Crystal	System	Functional	Remark	Result
Al(CH₃)Cl₂(a) → Al(CH₃)Cl(a) + Cl(a) on the Mo(111) facet	-	rev-vdW-DF2	this method missed its lab check	activation barrier relative to the adsorbed reactant 0.27 eV; energy of the activated complex relative to the reactant in the gas phase -3.28 eV
CH₃CC* → CH₂CC* + H* on the N-terminated ε-TaN(101̄1) surface	-	rev-vdW-DF2	this method missed its lab check	activation barrier relative to the adsorbed reactant 0.56 eV
splitting of Ti(NH)Cl* into TiCl* + NH* on the mixed nitrogen/titanium-terminated TiN(100) surface	-	RPBE//rev-vdW-DF2	the saddle has no imaginary mode on a rigid slab	activation barrier relative to the adsorbed reactant 2.48 eV
fragmentation of adsorbed Mo(PF₃)₄ into Mo(PF₃)₃ and PF₃ adspecies on Si-terminated t-MoSi₂(112)	-	optB88-vdW//rev-vdW-DF2	the same calculation in rev-vdW-DF2 missed its lab check; the surface itself rearranges	activation barrier relative to the adsorbed reactant 0.31 eV
reaction SiH3N(CH3)2* → N(CH3)2* + SiH3* on Si/Ti-terminated C54-TiSi2(131) (axes a < b < c)	-	optB88-vdW//rev-vdW-DF2	the same calculation in rev-vdW-DF2 missed its lab check	activation barrier relative to the adsorbed reactant 0.06 eV; energy of the activated complex relative to the reactant in the gas phase -1.72 eV
splitting of adsorbed SiH₂Cl into adsorbed SiHCl and one hydrogen adatom on the silicon-terminated (210) face of TiSi (axis lengths b < c < a)	-	rev-vdW-DF2	this method missed its lab check	activation barrier relative to the adsorbed reactant 0.33 eV
Br atom transfer from adsorbed SiBr₃I to the Si-terminated (112) surface of tetragonal WSi₂, leaving SiBr₂I*	-	optB88-vdW//rev-vdW-DF2	the same calculation in rev-vdW-DF2 missed its lab check; an adsorbate has partly split; the barrier may be far too high, as the path may not begin at the reactant's lowest pose; the saddle is mainly another motion than the bond's breaking	activation barrier relative to the adsorbed reactant 0.69 eV
splitting of an adsorbed H₂ molecule into 2 H adatoms on O-precovered Ru(0001), O coverage 7.9 nm⁻²	in-plane cell area 1.02 nm²	RPBE//rev-vdW-DF2	-	activation barrier relative to the adsorbed reactant 0.18 eV; activation barrier for the back reaction starting from separately adsorbed products 0.23 eV; energy of the activated complex relative to the reactant in the gas phase 0.06 eV; change in transition-state energy from the clean surface, with both energies relative to the gas 0.30 eV
elementary step cyclo[C(CH₃)CH₂CH₂CH₂CH₂]* → cyclo[C(CH₃)CH₂CH₂CH₂CH]* + H* on the Rh(111) surface	-	rev-vdW-DF2	this method missed its lab check	activation barrier relative to the adsorbed reactant 0.22 eV
elementary step Al(CH₃CH(CH₂)CH₃)(acac)_ad → Al(acac)_ad + CH₃CH(CH₂)CH₃_ad on the Al/Co-terminated (110) face of CoAl	acac: acetylacetonate	rev-vdW-DF2	this method missed its lab check; the program warned about an electronic state; an earlier saddle may be higher	activation barrier relative to the adsorbed reactant 0.69 eV
surface reaction CCC(ads) → C2(ads) + C(ads) on Si-terminated IrSi(011) (lattice constants b < a < c)	-	optB88-vdW//rev-vdW-DF2	the same calculation in rev-vdW-DF2 missed its lab check	activation barrier relative to the adsorbed reactant 1.65 eV
*CO₂ → *CO + *O on Ir(111) predosed with carbon to 3.9 atoms nm⁻²	in-plane cell area 1.03 nm²	optB88-vdW//rev-vdW-DF2	the same calculation in rev-vdW-DF2 missed its lab check on clean surfaces' barriers; the search may have missed a lower arrangement of the layer	activation barrier relative to the adsorbed reactant 1.04 eV; activation barrier for the back reaction starting from separately adsorbed products 1.16 eV; energy of the activated complex relative to the reactant in the gas phase 0.78 eV; change in transition-state energy from the clean surface, with both energies relative to the gas 0.45 eV
reaction Mo(HN(CH3)2)(N(CH3)2)2N* → Mo(N(CH3)2)2N* + HN(CH3)2* on Mo/N-terminated β-Mo2N(001)	-	optB88-vdW//rev-vdW-DF2	the same calculation in rev-vdW-DF2 missed its lab check; only an estimate, as no saddle converged	activation barrier relative to the adsorbed reactant 1.36 eV
*CH₃CH(CH₃)NH → *CH₃CH(CH₃)N + *H on NiSi₂(111) (Si-terminated)	-	RPBE//rev-vdW-DF2	-	activation barrier relative to the adsorbed reactant 1.90 eV
CH₃C* dissociation to CH₂C* + H* on the Ti₅Si₃(0001) surface exposing both Si and Ti	-	r²SCAN+rVV10//rev-vdW-DF2	the same calculation in rev-vdW-DF2 missed its lab check; run without spin, with rev-vdW-DF2's change with spin added; the program warned about an electronic state; the barrier may be too low, as DFT didn't follow the whole path	activation barrier relative to the adsorbed reactant 0.87 eV
the reaction CH2C(O)CHC(O)O* → CH2C(O)CHCO* + O* on Cu(111)	-	optB88-vdW//rev-vdW-DF2	the same calculation in rev-vdW-DF2 missed its lab check	activation barrier relative to the adsorbed reactant 1.04 eV